DFT results

Formula  Space group  System  Theory  Remark  Result
Ba2ZrTiN4  P4mm  +2.4% biaxial strain in the (001) plane, other dimensions held  LDA  -  strain energy 17.76 meV atom⁻¹; half-trace of the in-plane stress tensor (compression negative) 6.905 GPa
monoclinic SrLaO4  Cm, no. 8  +1.5% equibiaxial strain in (100)  PBEsol  -  strain energy 1.852 meV atom⁻¹; half-trace of the in-plane stress tensor (compression negative) 1.195 GPa
Cu2Au2Ag  C2/c  +1.5% biaxial strain in the (001) plane  PET-OMat-S (machine-learned potential)  -  strain energy 2.813 meV atom⁻¹; half-trace of the in-plane stress tensor (compression negative) 1.859 GPa
monoclinic Sc3In3Ga2N8  P2/m, no. 10  -1.2% equibiaxial strain in (010)  r²SCAN+D3(BJ)+SOC  -  strain energy 4.475 meV atom⁻¹; half-trace of the in-plane stress tensor (compression negative) -5.399 GPa
monoclinic Y2In2Se5S  Cm, no. 8  [001] axis strained uniaxially by -3%  rVV10  -  strain energy 4.151 meV atom⁻¹; uniaxial stress σ (positive in tension) -1.483 GPa
tetragonal Sc2HfInC  P4/mmm, no. 123  [110] axis strained uniaxially by +1%  MACE-MPA-0 (machine-learned potential)  -  strain energy 1.129 meV atom⁻¹; uniaxial stress σ (positive in tension) 1.927 GPa
tetragonal BaSr3Zn2  P4mm, no. 99  [001] axis strained uniaxially by +2%  SevenNet-0 (machine-learned potential)  -  strain energy 1.213 meV atom⁻¹; uniaxial stress σ (positive in tension) 0.528 GPa
orthorhombic GaAl3N3P  Amm2, no. 38  [010] axis strained by -1.5%, remaining dimensions unchanged  PBEsol  -  strain energy 2.701 meV atom⁻¹; uniaxial stress σ (positive in tension) -4.493 GPa
rutile-type zirconium oxide  -  +3% equibiaxial strain in (001)  r2SCAN  -  strain energy 23.29 meV atom⁻¹; half-trace of the in-plane stress tensor (compression negative) 9.524 GPa
α-tin(II) sulfide  -  -2% equibiaxial strain in (100)  PBEsol  doubtful: it relaxed to a cell whose proportions differ from the given one's by over 8%  strain energy 5.691 meV atom⁻¹; half-trace of the in-plane stress tensor (compression negative) -1.989 GPa
AlInO2  I4mm  -1% uniaxial strain along [110]  MACE-MPA-0 (machine-learned potential)  -  strain energy 1.127 meV atom⁻¹; uniaxial stress σ (positive in tension) -2.341 GPa
tetragonal Ag2TeI4  I4/m, no. 87  -0.8% equibiaxial strain in (100)  GFN1-xTB (tight binding)  -  strain energy 0.441 meV atom⁻¹; half-trace of the in-plane stress tensor (compression negative) -0.250 GPa